Computed values

Q: What does r2SCAN give for an O atom (bonded to 1 In, 2 Ga and 1 Zn; 3.30 Å from the defect) at an O vacancy holding one H (charge -1; as H on metal; the missing O was bonded to 2 In and 2 Zn; nearest metals In at 1.5 Å, In at 2.1 Å, Zn at 2.5 Å, Zn at 2.6 Å and Ga at 3.9 Å) in low-density amorphous structure of InGaZnO₄ at 5.24 grams per cubic centimetre (remark: not checked against measurements; a learned potential made the glass; metals trap two of the electrons, and in HSE06 such forms are almost never as stable as charge +1; without the cell's charged background, about 0.2 eV higher per unit of positive charge; with the core hole its sign may differ)?
A: The initial-state O 1s binding-energy shift (relative to its element's mean in the defect-free film) is 0.02 eV and the initial-state O 1s binding-energy shift (relative to the same atom without the defect) is 0.05 eV.